DFT results

With rev-vdW-DF2, we obtain for the reaction W((CH3)3CN)(N(CH3)2)* → W((CH3)3CN)* + N(CH3)2* on Si-terminated tetragonal WSi2(112) (remark: this method puts whole depositions too far uphill) a reaction energy for separately adsorbed reactants and products of 0.00 eV.